BaGa2Se2Te2 (space group Cccm, no. 66) / r²SCAN / conduction-band effective mass 0.35 m0